First-principles data

Crystal & Case & Functional & Remark & Transition-state energy relative to the adsorbed products [eV] \\
\hline
dimerized Si(100)-(2×1) with one terminal Si-Br bond per dimer atom & etch step (*Si)2(*SiBr)SiBr + H2O(g) → (*Si)2(*SiBr)Si(OH) + HBr(g) (H2O replacing Br), 1.18 nm² cell & HSE06-D3(BJ)//r²SCAN+rVV10 with a ωB97M-V cluster correction & r2SCAN+rVV10 missed its lab check on barriers; a higher saddle may lie on the way; the saddle covers only a later part of the step; the saddle covers only part of the step; the saddle may be that of another motion & 0.69 \\